clean (110) facet of W, reaction [C5H4N]* + Hf(NMe2)4 → NMe2* + [C5H4N]Hf(NMe2)3* (Hf(NMe2)4 = tetrakis(dimethylamido)hafnium) at a full inhibitor layer of pyridine (bound by pyridine → C5H4N* + ½ H2; 4.7 per nm²), less one molecule per cell,, 1.48 nm² cell by r²SCAN+rVV10 (remark: not checked against measurements; from a constrained structure, not a true saddle; the true top may be higher) → transition-state energy relative to the separated reactants 0.06 eV, transition-state energy relative to the adsorbed state 1.21 eV
a-Al2O3 with an OH site density of 7.2 sites/nm², reaction [C4H12NSi]* + Mo(PhEt)2 → [C4H12NSi]Mo(PhEt)* + PhEt (Mo(PhEt)2 = bis(ethylbenzene)molybdenum) at a full inhibitor layer of bis(dimethylamino)dimethylsilane (bound by SiMe2(NMe2)2 + H* → SiC4H12N* + C2H7N; 1.8 per nm²), less one molecule per cell,, 1.11 nm² cell by rev-vdW-DF2//r²SCAN+rVV10 (remark: not checked against measurements; from a constrained structure, not a true saddle; one patch of a glass that a learned potential made; the slab has a lower form) → transition-state energy relative to the separated reactants 1.86 eV
amorphous hydrogenated silicon carbide (a-SiC:H) containing 42 at.% hydrogen (Si40C44H60 model), reaction Si-H + H2 → Si-H + H2 of one molecule with one Si-H bond, at one 1.48 Å bond picked as typical, with the attacked Si bonded to H at 1.48, C at 1.85, C at 1.87 and C at 1.89 Å, and the leaving H to 1 Si by PBE0-D3(BJ) on r²SCAN+rVV10 geometries (remark: barely checked against measurements; the glass is a bond-switching model; other bonds change too; probably about 0.2 eV too low, to judge by coupled cluster on molecules) → energy of the transition state with respect to the separated reactants (free molecule and glass) 2.63 eV, activation energy relative to the molecule's lowest-energy state next to the bond 2.77 eV
clean (0001) facet of Ru, reaction Ru(tmm)(CO)3 → C7H5O3Ru* + H* (by C-H scission; Ru(tmm)(CO)3 = tricarbonyl(trimethylenemethane)ruthenium) at a full inhibitor layer of butanal (bound by butanal → C4H7O* + ½ H2; 3.8 per nm²), less one molecule per cell,, 1.57 nm² cell by r²SCAN+rVV10 (remark: not checked against measurements; an unconfirmed saddle; the inhibitors move aside, over an unknown barrier) → transition-state energy relative to the separated reactants -0.26 eV, transition-state energy relative to the adsorbed state 0.38 eV, ΔE‡ shift of the TS level by the inhibitor (inhibited − uninhibited, best site on each) 3.37 eV
bare Mo(110), reaction MoOCl4 → MoOCl3* + Cl* at a full inhibitor layer of butylphosphonic acid (bound by BuPO3H2 → PC4H10O3* + ½ H2; 5.9 per nm²), less one molecule per cell,, 1.54 nm² cell by r²SCAN+rVV10 (remark: not checked against measurements; the inhibitors move aside, over an unknown barrier; the reference layer relaxed to a lower form; the top may be a constrained point on the way into the layer) → transition-state energy relative to the separated reactants -1.04 eV
amorphous SiO2 with 4.1 OH per nm², reaction O-H* + MoO2Br2 → O-MoO2Br* + HBr at a full inhibitor layer of (dimethylamino)trimethylsilane (bound by SiMe3(NMe2) + H* → SiC3H9* + C2H7N; 2.8 per nm²), 1.45 nm² cell by r²SCAN+rVV10 (remark: not checked against measurements; one patch of a glass that a learned potential made; the slab has a lower form) → transition-state energy relative to the separated reactants 0.85 eV, transition-state energy relative to the adsorbed state 1.32 eV, ΔE‡ shift of the TS level by the inhibitor (inhibited − uninhibited, best site on each) 0.90 eV, reaction energy from the separated reactants to the adsorbed products 0.13 eV, ΔE_rxn (separated reactants → separated products) 0.40 eV
a-Si3N4 with 4.3 NH2/nm² and 4.3 NH/nm², reaction N-H* + Hf(MeCp)2Me2 → N-Hf(MeCp)2Me* + CH4 (Hf(MeCp)2Me2 = dimethylbis(methylcyclopentadienyl)hafnium) at a full inhibitor layer of acetic acid (bound by AcOH + NH2* → C2H3O2* + NH3; 4.3 per nm²), less one molecule per cell,, 1.16 nm² cell by optB88-vdW//r²SCAN+rVV10 (remark: not checked against measurements; its edge-sharing tetrahedra may be unusually reactive; one patch of a glass that a learned potential made; the slab has a lower form) → transition-state energy relative to the separated reactants 0.67 eV, ΔE‡ shift of the TS level by the inhibitor (inhibited − uninhibited, best site on each) 0.66 eV, reaction energy from the separated reactants to the adsorbed products -1.08 eV, ΔE_rxn (separated reactants → separated products) -0.80 eV
clean (111) facet of Cu, reaction MoO2Cl2 → MoO2Cl* + Cl* at a full inhibitor layer of acetic acid (bound by AcOH → C2H3O2* + ½ H2; 6.7 per nm²), less one molecule per cell,, 1.48 nm² cell by rev-vdW-DF2//r²SCAN+rVV10 (remark: not checked against measurements; from a constrained structure, not a true saddle; the inhibitors move aside, over an unknown barrier; the top may be a constrained point on the way into the layer) → transition-state energy relative to the separated reactants -0.10 eV, ΔE‡ shift of the TS level by the inhibitor (inhibited − uninhibited, best site on each) 0.65 eV